Calculated properties

Co1 Mo1 Ru5 Ta1 in I4mm, No. 107 was studied in BEEF-vdW (remark: doubtful: it includes the strain energy of another functional's geometry), where its energy of mixing from Ta2Ru5Co and Mo2Ru5Co in the P4/mmm structure equals -3.255 meV/atom.